formula & symmetry & system & theory & remark & result \\
\hline
TiCoNiSi₆ & I4mm, #107 & - & r2SCAN & doubtful: it includes the strain energy of another functional's geometry & formation energy -0.37 eV/atom \\
TiIrO₄ & P4̄2₁m, #113 & - & MS2 & - & density of states within about 0.4 eV of the Fermi level 0.345 states/eV per atom \\
Sb₃GaS₄Te₂ & Cm, #8 & - & LDA & doubtful: it includes the strain energy of another functional's geometry & formation energy -0.29 eV/atom \\
TaMoN₂ & P3̄m1, #164 & (101̄0) surface plane, 5.0 Å thin film & WC & doubtful: it includes the strain energy of another functional's geometry & surface energy 2.16 J/m2 \\
ordered HfS₁.₅Se₀.₅ & P3m1, #156 & - & PBE & - & calculated widest gap near the Fermi level 0.536 eV; calculated gap between filled and empty levels 0.536 eV \\
MgZnCdO₃ & Cm, #8 & - & PBE & - & hole mass (harmonic mean over directions) 0.562 m_e \\
RuIr & P6̄m2, #187 & (112̄0) surface plane, 4.1 Å thin film & PBEsol & - & surface energy 3.52 J/m2 \\
ordered Sb₂Se₀.₅Te₂.₅ & P2/m, #10 & Se-site As (As_Se), sublattice concentration 1/4 & PBE+D3(BJ) & doubtful & substitution energy 0.80 eV \\